At the r²SCAN+rVV10 level, GaSb [I4̄m2] shows a magnetic moment of 0.00 Bohr magnetons per atom.
According to r²SCAN+rVV10, Cu₃PdTaTe₄ [P4̄3m] has a magnetic moment of 0.00 Bohr magnetons per atom.